{"compound": "lanthanum oxyselenide", "space_group": "No. 164", "system": "uniaxially strained by +1% along [0001]", "method": "TPSS", "remark": "doubtful", "electron effective mass [m_0]": 0.87}
{"compound": "Pb2GeS2Se", "space_group": "P3m1", "method": "DFT (PBE)", "electron effective mass [m_0]": 0.20}
{"compound": "cristobalite-type BPO4", "space_group": "I-4", "method": "r2SCAN meta-GGA", "electron effective mass [m_0]": 0.56}
{"compound": "GeSiO4", "space_group": "I-4m2", "system": "on the lattice of ZrSiO4", "method": "DFT (PBEsol)", "electron effective mass [m_0]": 0.23}
{"compound": "SnZrPb₂O₆", "space_group": "No. 99", "method": "DFT (PBE)", "electron effective mass [m_0]": 0.36}
{"compound": "TaAu₃S₂Te₂", "space_group": "No. 35", "system": "-0.8% biaxial strain parallel to (010)", "method": "r2SCAN meta-GGA", "electron effective mass [m_0]": 0.26}
{"compound": "ZnMgPI", "space_group": "No. 156", "system": "P = 2 GPa", "method": "r2SCAN meta-GGA", "electron effective mass [m_0]": 0.22}
{"compound": "SrBaOSe", "space_group": "No. 123", "system": "with the lattice vectors of BaSrOS", "method": "DFT (PBE)", "electron effective mass [m_0]": 0.37}
{"compound": "BiSbSeTe₂", "system": "2D slab, uniaxial ΔL/L0 = +3.2% along the in-plane direction orthogonal to a shortest lattice vector", "method": "r2SCAN meta-GGA", "electron effective mass [m_0]": 0.11}
{"compound": "ordered W₀.₅Mo₀.₅SSe", "space_group": "No. 187", "method": "r2SCAN+D3(BJ)-ATM", "electron effective mass [m_0]": 0.41}
{"compound": "MnCdSSe", "space_group": "No. 8", "method": "DFT (PBE)", "electron effective mass [m_0]": 0.07}
{"compound": "LaNbO4", "space_group": "P-4m2", "method": "DFT (PBEsol)", "remark": "doubtful", "electron effective mass [m_0]": 0.64}